HSE06 + spin-orbit coupling predicts that free holes in PtS$_{2}$ [R$\bar{3}$m, #166] has a thermoelectric power (TEP) at 600 K with doping of 1e+18 per cubic centimetre of 754 μV/K, a thermoelectric power (TEP) at 600 K with doping of 1e+19 per cubic centimetre of 556 μV/K, a thermoelectric power (TEP) at 600 K with doping of 1e+20 per cubic centimetre of 358 μV/K and a thermoelectric power (TEP) at 600 K with doping of 1e+21 per cubic centimetre of 162 μV/K.
HSE06 + spin-orbit coupling gives electrons in 2H-CuGaO2 [P63/mmc] a thermoelectric power (TEP) at 600 K with doping of 1e+18 per cubic centimetre of -485 μV/K, a thermoelectric power (TEP) at 600 K with doping of 1e+19 per cubic centimetre of -290 μV/K and a thermoelectric power (TEP) at 600 K with doping of 1e+20 per cubic centimetre of -121 μV/K.
HSE06 + spin-orbit coupling gives negative charge carriers (e⁻) in ordered ZnTe$_{0.2}$Se$_{0.8}$ [I$\bar{4}$m2, #119] a thermoelectric power (TEP) at 600 K with doping of 1e+18 per cubic centimetre of -327 μV/K, a thermoelectric power (TEP) at 600 K with doping of 1e+19 per cubic centimetre of -148 μV/K and a thermoelectric power (TEP) at 600 K with doping of 1e+20 per cubic centimetre of -46 μV/K.
r2SCAN + spin-orbit coupling gives negative charge carriers (e⁻) in VAlO$_{4}$ [I$\bar{4}$, #82] a thermoelectric power (TEP) at 600 K with doping of 1e+18 per cubic centimetre of -832 μV/K, a thermoelectric power (TEP) at 600 K with doping of 1e+19 per cubic centimetre of -633 μV/K, a thermoelectric power (TEP) at 600 K with doping of 1e+20 per cubic centimetre of -435 μV/K and a thermoelectric power (TEP) at 600 K with doping of 1e+21 per cubic centimetre of -236 μV/K.
HSE06 + spin-orbit coupling gives negative charge carriers (e⁻) in perovskite ZnNaF$_{3}$ a thermoelectric power (TEP) at 600 K with doping of 1e+18 per cubic centimetre of -493 μV/K, a thermoelectric power (TEP) at 600 K with doping of 1e+19 per cubic centimetre of -298 μV/K and a thermoelectric power (TEP) at 600 K with doping of 1e+20 per cubic centimetre of -124 μV/K.
HSE06 + spin-orbit coupling gives negative charge carriers (e⁻) in IrSbS [Pca2$_{1}$, #29] a thermoelectric power (TEP) at 600 K with doping of 1e+18 per cubic centimetre of -532 μV/K, a thermoelectric power (TEP) at 600 K with doping of 1e+19 per cubic centimetre of -336 μV/K, a thermoelectric power (TEP) at 600 K with doping of 1e+20 per cubic centimetre of -156 μV/K and a thermoelectric power (TEP) at 600 K with doping of 1e+21 per cubic centimetre of -77 μV/K.
HSE06 + spin-orbit coupling gives negative charge carriers (e⁻) in β-BaHfP$_{2}$O$_{8}$ a thermoelectric power (TEP) at 600 K with doping of 1e+18 per cubic centimetre of -552 μV/K, a thermoelectric power (TEP) at 600 K with doping of 1e+19 per cubic centimetre of -356 μV/K, a thermoelectric power (TEP) at 600 K with doping of 1e+20 per cubic centimetre of -172 μV/K and a thermoelectric power (TEP) at 600 K with doping of 1e+21 per cubic centimetre of -42 μV/K.
r2SCAN + spin-orbit coupling predicts that free holes in La$_{2}$Li$_{2}$Si$_{3}$ [Cmcm, #63] (remark: The undoped crystal's own electrons and holes change the coefficient by 10 μV/K or more up to 10²⁰ per cm³ at 300 K, up to 10²¹ at 600 K and up to 10²¹ at 900 K, and the second set's often at heavier doping and lower temperature too. Those values, of which some even have their sign reversed, hang on the overlap, and on giving electrons and holes the same relaxation time. r2SCAN can close a real gap. HSE06 gives these bands no gap) has a thermoelectric power (TEP) at 600 K with doping of 1e+18 per cubic centimetre of -13 μV/K, a thermoelectric power (TEP) at 600 K with doping of 1e+19 per cubic centimetre of -12 μV/K, a thermoelectric power (TEP) at 600 K with doping of 1e+20 per cubic centimetre of -6 μV/K and a thermoelectric power (TEP) at 600 K with doping of 1e+21 per cubic centimetre of 24 μV/K.